With PBEsol, we obtain for aluminum-doped tetragonal ZrO2 (space group P42/nmc) with Al on 12.5% of its cation sites and compensating vacancies on 3.12% of its O sites (clamped to the polar phase's (001) plane at 0% biaxial strain, in its own lowest orientation, one quasi-random Zr28Al4O62 cell) (remark: not checked against measurements; the tetragonal cell is distorted, and is tetragonal only on average) an average high-frequency dielectric constant ε∞ of 5.23.
With HSE06, we obtain for the polar Pca2₁ phase of Hf0.5Zr0.5O2 with 6.25 cat.% La and H on 3.12% of anion sites (stress-free, one quasi-random Hf15Zr15La2O62H2 cell) (remark: not checked against measurements) an average high-frequency dielectric constant ε∞ of 4.55.